Computed values

Task: estimate the DFT (r2SCAN) result for V3MoCu4Al4 (I4mm).
Answer: volume 13 Å³ per atom

Q: What does r2SCAN+rVV10 give for Fe2Co3Ge (P-3m1) (uniaxial strain ε = -1% along [0001])?
A: The volume is 11 Å³ per atom.